Simulation summary

- Sc2PAs (space group P4/mmm), Se substituting for As, 1 in 8: r2SCAN DOS near EF (about ±0.4 eV) 0.138 states/eV per atom
- HfPtAl (space group P-62m): HSE06 DOS near EF (about ±0.4 eV) 0.234 states/eV per atom
- LaTa2Ir2 (space group I4/mmm, No. 139): optB88-vdW DOS near EF (about ±0.4 eV) 0.622 states/eV per atom
- HfAuAg (space group I4mm, No. 107), neutral Au vacancy, 27-atom cell: PBEsol DOS near EF (about ±0.4 eV) 0.482 states/eV per atom
- BaV2P2 (space group I4/mmm), S substituting for P, 1 in 10: MVS DOS near EF (about ±0.4 eV) 0.629 states/eV per atom
- cubic BaNbO3, Ge at the Nb position, 12.5% Ge: HSE12s DOS near EF (about ±0.4 eV) 0.220 states/eV per atom
- Hf2GaC (space group R3m): WC DOS near EF (about ±0.4 eV) 0.341 states/eV per atom
- Ta2W2S3Se5 (space group P3m1), neutral S-on-W antisite (site 2 of 2), 36-atom cell: rVV10 DOS near EF (about ±0.4 eV) 0.436 states/eV per atom
- Hf2CSn (space group R-3m, No. 166), neutral C vacancy, 28-atom cell: HSE06 (remark: doubtful: the average over energy may be far from the value at the Fermi level itself, and can even change the other way) DOS near EF (about ±0.4 eV) 0.349 states/eV per atom
- HfRh4Zn2Si (space group P4/mmm, No. 123), Al at the Si position, 1 in 4: optPBE-vdW DOS near EF (about ±0.4 eV) 0.238 states/eV per atom
- α-Ti, substitutional Sb dopant, 1 in 36: r2SCAN DOS near EF (about ±0.4 eV) 1.151 states/eV per atom
- inverse spinel NiFe2O4 (space group Imma, No. 74), Co at the Ni position, 1 in 4: PBEsol (remark: doubtful) DOS near EF (about ±0.4 eV) 0.594 states/eV per atom, electron spin polarization in an energy window around EF -83.66 %, net spin magnetic moment per cell 17 Bohr magnetons, largest single-site spin moment (m_max) 3.235 Bohr magnetons
- Cu2HfAs2 (space group P-3m1, No. 164): PBEsol DOS near EF (about ±0.4 eV) 0.197 states/eV per atom
- Ba2Cd (space group I4/mmm, No. 139), In at the Cd position, 1 in 9: r2SCAN DOS near EF (about ±0.4 eV) 0.940 states/eV per atom
- ScSbSeTe2 (space group C2/m, No. 12), neutral Se vacancy (next to 6 Sc), 30-atom cell: r²SCAN-L DOS near EF (about ±0.4 eV) 0.269 states/eV per atom
- inverse perovskite Sc3InN, Pb at the In position, 1 in 7: HSE06 DOS near EF (about ±0.4 eV) 0.409 states/eV per atom
- Pt4S5Te3 (space group Pm), neutral Pt vacancy (site 1 of 4), 24-atom cell: rev-vdW-DF2 DOS near EF (about ±0.4 eV) 0.368 states/eV per atom
- Mg3Pd12Ga (space group P4/mmm, No. 123): PBEsol DOS near EF (about ±0.4 eV) 0.823 states/eV per atom
- Hf3N (space group P6322, No. 182), neutral N vacancy, 24-atom cell: LDA+SOC DOS near EF (about ±0.4 eV) 0.684 states/eV per atom
- Hf3Zn3N (space group Fd-3m, No. 227), Al at the Zn position (12-fold site), 1 in 12: HISS DOS near EF (about ±0.4 eV) 0.454 states/eV per atom
- HfZr3Ti4N4 (space group Pm): HSEsol DOS near EF (about ±0.4 eV) 0.363 states/eV per atom
- LaZrPd6 (space group P4/mmm, No. 123), neutral Pd vacancy (next to 8 Pd and 4 Zr), 32-atom cell: HSE06 DOS near EF (about ±0.4 eV) 0.162 states/eV per atom
- Ni6Zn2C (space group Fm-3m, No. 225), neutral Zn vacancy, 36-atom cell: HSE06 DOS near EF (about ±0.4 eV) 0.280 states/eV per atom
- Pd5Ag2Bi (space group C2/m, No. 12), neutral Ag antisite on the Pd site (next to 4 Ag, 2 Bi and 6 Pd), 32-atom cell: r2SCAN DOS near EF (about ±0.4 eV) 0.399 states/eV per atom
- Fe2Ni (space group Pnma, No. 62): BEEF-vdW DOS near EF (about ±0.4 eV) 0.937 states/eV per atom, electron spin polarization in an energy window around EF -52.66 %, largest single-site spin moment (m_max) 2.628 Bohr magnetons
- Au7AgGa2Sb2 (space group I4/mmm, No. 139), neutral Au vacancy (6-fold site), 24-atom cell: OFR2 DOS near EF (about ±0.4 eV) 0.423 states/eV per atom
- MnFe4Pt2Ni3 (space group P4mm, No. 99): PBEsol DOS near EF (about ±0.4 eV) 0.895 states/eV per atom, electron spin polarization in an energy window around EF -31.40 %, largest single-site spin moment (m_max) 3.265 Bohr magnetons
- Sn5C3Ge2 (space group P3m1, No. 156): r2SCAN DOS near EF (about ±0.4 eV) 0.189 states/eV per atom
- ZrNi8 (space group I4/mmm, No. 139): N12 DOS near EF (about ±0.4 eV) 1.457 states/eV per atom, electron spin polarization in an energy window around EF -19.61 %, largest single-site spin moment (m_max) 0.224 Bohr magnetons
- Ti8N4O (space group P-4m2), neutral N vacancy (site 3 of 3), 26-atom cell: HSE06 DOS near EF (about ±0.4 eV) 0.438 states/eV per atom
- rock-salt InAs (space group Fm-3m), Ge substituting for In, 1 in 16: HSE06 DOS near EF (about ±0.4 eV) 0.487 states/eV per atom
- Hf2Zr4GaSb2 (space group Amm2): BEEF-vdW DOS near EF (about ±0.4 eV) 0.458 states/eV per atom, mixing energy relative to Hf6GaSb2 and Zr6GaSb2 in the P-62m structure -27.56 meV/atom